* Al (No. 225), (100) biaxial tension, equal in-plane strains, zero out-of-plane normal stress: r2SCAN ΔV/V0 at 9.5% biaxial strain 8.4 %, ΔV/V0 at 10% biaxial strain 8.0 %
* single gas-phase pair of neutral Li and As atoms, unrestricted formalism, lowest electronic state obtained: scalar-relativistic r²SCAN S² expectation value at an internuclear distance of 0.8 Å 0.00, S² expectation value at an internuclear distance of 0.9 Å 0.00, S² expectation value at an internuclear distance of 1 Å 0.00, S² expectation value at an internuclear distance of 1.1 Å 0.00, S² expectation value at an internuclear distance of 1.2 Å 0.00, S² expectation value at an internuclear distance of 1.3 Å 0.00
* monoclinic (P21/c) ZrO2 with Ti on 6.25% of the cation sites, clamped to the polar phase's (001) plane at -2% biaxial strain, in its own lowest orientation, one quasi-random Zr30Ti2O64 cell: r²SCAN+rVV10 Z*(Ti), mean 5.24 e, Z*(Zr), mean 5.34 e, Z*(O), mean -2.67 e
* reaction CFCl2⁺(g) → CCl2(g) + F⁺(g): ωB97M-V//ωB97X-D3(BJ) (remark: not checked against measurements) E_diss at 0 K 13.49 eV
* Cu (No. 225), (6 5 0)-oriented surface, non-reconstructed, misoriented from the (110) plane: PBEsol (remark: not checked against measurements) γ_surf 1.93 J/m² [lab value: Cu (fcc, Fm-3m): mean surface energy = 1.7 J/m²]
* β-Si3N4 (No. 176), Ag_i, total magnetic moment 1 μB for q = 0 and 0 μB for q = -1: HISS (remark: such values missed their lab check) emission FWHM at 0 K for hole capture in charge state -1 0.62 eV
* gaseous SiF3(dmae), name: (2-dimethylaminoethoxy)trifluorosilane: binary-encounter-Bethe (BEB) theory on Hartree-Fock orbitals with an ωB97M-V threshold (remark: not checked against measurements) peak electron-impact total ionization cross section (TICS) 17.3 Å², energy of the electron-impact ionisation cross-section maximum 96 eV
* In2O3 in the amorphous state, O atom (bonded to 4 In; 3.14 Å from the defect) at interstitial H (charge +1; as a hydroxyl; nearest metals In at 2.5 Å, In at 2.5 Å, In at 2.6 Å, In at 2.7 Å and In at 2.8 Å): LAK on r²SCAN geometries (remark: such values missed their lab check; a learned potential made the glass) ¹⁷O quadrupolar coupling constant C_Q 1.77 MHz
* O vacancy near the HfO2/SiO2/Si0.75Ge0.25(001) interface (Si0.75Ge0.25 strained to Si), 0.1 Å into the amorphous SiO2 from interface 1, the upper (001) face of Si0.75Ge0.25 against SiO2, at a site bonded to 2 Si: HSE06 (remark: one site in one model) total spin moment in charge state -1 1 μ_B, shortest Si–Si internuclear distance across the vacancy with defect charge q = -1 4.34 Å, peak single-atom spin from Hirshfeld population analysis, on Si, in the -1 charge state 0.50 μ_B
* Ge (No. 194), prismatic-plane stacking fault on (11-20), displacement vector 1/2[1-101], one fault every 30 Å: r2SCAN (remark: not checked against measurements) calculated band gap reduction 0.032 eV, valence band maximum relative to that of the perfect crystal 0.024 eV, conduction band minimum relative to that of the pristine bulk -0.008 eV
* (010)-oriented 180° domain boundary in polar orthorhombic Zr0.986Si0.014O2, space group Pca2_1, no phase flip of the tetragonal pattern, polar layers coincident across the wall, a single random decoration of 216 lattice sites: PBEsol on r²SCAN+rVV10 geometries (remark: not checked against measurements; a lower form on the path isn't counted) domain wall energy 227 mJ/m²
* Σ3 (111)[1-10] symmetric tilt grain boundary (coherent twin) in fcc Ir: r2SCAN (remark: this method missed its lab check) grain boundary energy per unit area 0.236 J/m², areal excess volume 0.00 Å
* amorphous phase of In-Ga-Zn-O with 2:1:1 cation stoichiometry, O atom (bonded to 1 In, 1 Ga and 2 Zn; to 3 In and 1 Ga without the defect; 3.79 Å from the defect) at an O vacancy holding one H (charge -1; as H on metal; the missing O was bonded to 3 In and 1 Zn; nearest metals In at 2.0 Å, In at 2.1 Å, Zn at 2.3 Å, In at 2.5 Å and Zn at 3.3 Å): LAK on r²SCAN geometries (remark: such values missed their lab check; a learned potential made the glass; it may ionize in a larger cell; metals trap two of the electrons, and in HSE06 such forms are almost never as stable as charge +1; includes a lasting rearrangement of the glass) ¹⁷O quadrupolar coupling constant C_Q 2.47 MHz
* a-SiO2 surface terminated by 4.1 Si-CH3 nm⁻², methoxo(methyl)bis(methylcyclopentadienyl)hafnium adsorbed, 1.45 nm² periodic slab, gas held at 10 Pa: transition-state theory on optB88-vdW//r²SCAN+rVV10 (remark: not checked against measurements; one patch of a glass that a learned potential made; the slab may have a lower form) log10 of the equilibrium fractional coverage by the intact molecule at 250 °C, ignoring reactions -6.0
* gas-phase reaction ZnMe(OH) → ZnMe + OH: ωB97M-V//PBE0-D3(BJ) (remark: not checked against measurements) BDE_298 426.2 kJ/mol, ΔrG (298 K, 1 bar) 388 kJ/mol, ΔrG (500 K, 1 bar) 360 kJ/mol, ΔrG (700 K, 1 bar) 333 kJ/mol
* ReO2(OH)⁻ + O dissociation channel of electron attachment to an isolated ReO3(OH) molecule: r²SCAN-D4//ωB97X-D3(BJ) (remark: not checked against measurements) 0 K thermochemical limit for the reaction 4.60 eV